DFT results

K2CuF4 (P21/c) by r²SCAN+rVV10 => largest local moment 0.76 μB, saturation magnetization 0.11 T, energy gain of the FM state over the most stable alternative spin configuration 0.0 meV per magnetic atom